Simulation summary

HISS predicts that a neutral Au vacancy (site 4 of 7) in MnAu14Ge (Amm2) (32-atom cell) has a density of states within about 0.4 eV of the Fermi level of 0.276 states/eV per atom, a spin polarisation near the Fermi level of -4.50 % and a largest spin moment on one atom of 4.593 μB.
GGA-PBEsol predicts that a Rh_Ru center in FeSi-type RuSi (1 in 16) has a substitution energy of -0.11 eV.
DFT-LDA predicts that Ru₂Co₄NiPtAl₈ (I4/mmm, tetragonal) has an energy of formation of -0.71 eV per atom.
GGA-PBEsol gives AgInSeTe (R3m) a density of states within about 0.4 eV of the Fermi level of 0.286 states/eV per atom.
TM predicts that YGaN₂ (P3m1, trigonal) has an energy of formation of -0.85 eV per atom.
HSE06 hybrid DFT gives a neutral Nb-on-Mo antisite in Nb2VMo (Fm-3m) (32-atom cell, from the pure elements) (remark: doubtful: it includes the strain energy of another functional's geometry) a defect formation energy of 0.35 eV.
TM predicts that the (100) surface plane of MgHg₂Te₃ (Cmc2₁, orthorhombic) (20.6 Å film) has an electron affinity of 4.27 eV.
WC gives Sn₂Si₉C (P3m1, trigonal) a density of states within about 0.4 eV of the Fermi level of 0.166 states/eV per atom.
r2SCAN meta-GGA predicts that B substituting for C (site 1 of 3) in Ti4MoC5 (R-3m) (1 in 20) has a density of states within about 0.4 eV of the Fermi level of 0.242 states/eV per atom.
WC predicts that a neutral V_Sc center (site 1 of 2) in Sc₂S₃ (C2/c, monoclinic) (30-atom cell, Sc-rich) (remark: doubtful: it includes the strain energy of another functional's geometry) has a defect formation energy of 8.47 eV.
r2SCAN meta-GGA predicts that a Mg_Li center in LiMnO₂ (Fddd, orthorhombic) (1 in 8) has a theoretical gap between filled and empty levels of 0.270 eV.
r²SCAN+D3(BJ) predicts that Zn substituting for Al in Sr2AlNbO6 (Fm-3m) (1 in 4) has a theoretical widest gap near the Fermi level of 3.160 eV and a theoretical gap between filled and empty levels of 0.000 eV.